Calculated properties

initially bare (110) surface of rutile GeO2 after exchanging 8.4 oxygen atoms per square nanometer for 2 fluorine atoms apiece, surface area of 1.07 nm² per cell / r2SCAN+rVV10 (remark: sensitive to the slab's thickness) / q_Ge from Bader analysis before modification, averaged over surface Ge that will bond to 1 added F: 2.56 e / mean net atomic charge (Bader) after modification, surface Ge with 1 added F neighbours: 2.64 e / initial mean bond distance to back-bonded O neighbors, intact bonds, for surface Ge that takes up 1 added F: 1.896 Å / mean interatomic distance along intact Ge–O back bonds in the modified surface, for surface Ge binding 1 added F: 1.881 Å
reconstructed clean β-Si3N4(0001) surface after adsorption of 4.7 HF molecules per nm², surface area of 1.50 nm² per cell / r2SCAN+rVV10 (remark: a rebuilt layer, which a real surface needn't reach) / q_N from Bader analysis before modification, averaged over surface N that will bond to 1 added H: -2.34 e / mean net atomic charge (Bader) after modification, surface N with 1 added H neighbours: -2.01 e / initial mean bond distance to back-bonded Si neighbors, intact bonds, for surface N that takes up 1 added H: 1.744 Å / mean interatomic distance along intact N–Si back bonds in the modified surface, for surface N binding 1 added H: 1.705 Å